Calculated properties

Task: estimate the EAM (force field) result for FePdPt2 (space group P4/mmm).
Answer: highest zone-centre vibration of the computed cell 225.1 cm⁻¹ and energy of mixing from FePt3 and FePd3 in the Pm-3m structure 28.42 meV/atom

Task: estimate the GGA-PBEsol result for AtBrClFr (space group R3m).
Answer: highest zone-centre vibration of the computed cell 237.4 cm⁻¹

Task: estimate the HSE06 result for InO3Sc (space group Pnma).
Answer: highest zone-centre vibration of the computed cell 674.9 cm⁻¹

Q: What does GGA-PBEsol give for ordered Ba0.5Sr0.5O2 (space group Cmmm)?
A: The highest zone-centre vibration of the computed cell is 930.6 cm⁻¹.

Task: estimate the r2SCAN+rVV10 result for AlCl6Ru (space group R-3m) (uniaxial strain ε = -2% along [0001]) (remark: not the ground state; doubtful: the run may have ended in a false, metastable or unconverged electronic or spin state).
Answer: highest zone-centre vibration of the computed cell 493.4 cm⁻¹

Task: estimate the LDA result for ordered TlI0.5Cl0.5 (space group Pm).
Answer: highest zone-centre vibration of the computed cell 119.0 cm⁻¹

Task: estimate the r²SCAN result for rock-salt GaN (space group Fm-3m).
Answer: highest zone-centre vibration of the computed cell 600.6 cm⁻¹

Task: estimate the PET-OMAD-S (machine-learned potential) result for BGaIn2P4 (space group Pmm2).
Answer: highest zone-centre vibration of the computed cell 627.5 cm⁻¹

Q: What does optPBE-vdW give for As4Ge2HgMg (space group I-4)?
A: The highest zone-centre vibration of the computed cell is 279.3 cm⁻¹.

Q: What does HSE06 give for ordered Mg0.5Cd0.5Se (space group I-42d)?
A: The highest zone-centre vibration of the computed cell is 288.6 cm⁻¹.